At the DFT (LDA) level, Cr2PtB2 (Immm) (remark: not the ground state; doubtful) shows a density of states N(E) averaged over approximately EF ± 0.2 eV of 0.768 states/eV per atom.
At the MGGAC level, NbNi4Pd2Zn (P-4m2) shows a density of states N(E) averaged over approximately EF ± 0.2 eV of 0.691 states/eV per atom.
According to MACE-MPA-0 (machine-learned potential), Pb7S2Se2Te3 (R-3m) (remark: without LO-TO splitting) has a highest phonon wavenumber at q = 0 (without LO–TO splitting) of 227 cm⁻¹.
At the PET-OMat-S (machine-learned potential) level, PbGe3Se2Te2 (Fmm2) shows an average volume per atom of 29.1 A^3/atom.
According to DFT-PBEsol, Ti3TaTl2C2 (P3m1) (3 GPa) has a density of states N(E) averaged over approximately EF ± 0.2 eV of 0.364 states/eV per atom.
According to DFT (r2SCAN), SrMgAg5 (I-4m2) (+0.5% (001) biaxial strain) has an out-of-plane strain normal to (001) of -0.352 %.
At the DFT (r2SCAN) level, PbSn2Te3 (P-3m1) shows a density ρ of 6.900 g/cm3, a mean nearest-neighbour distance of 3.202 angstrom, a lattice parameter a of 4.544 angstrom, a cell length c of 11.13 angstrom and a mean distance d_avg of the 6 nearest atoms from the Te site of 3.214 angstrom.
According to PET-OMat-S (machine-learned potential), La2BiTe (Pmmn) has an average volume per atom of 35.5 A^3/atom.